{"compound": "YNiO3", "space_group": "P21/c", "method": "r2SCAN+U", "magnetic moment [Bohr magnetons per atom]": 0.20}
{"compound": "MgNb4O10", "space_group": "P1", "method": "G0W0 with spin-orbit coupling", "computed energy gap [eV]": 1.17}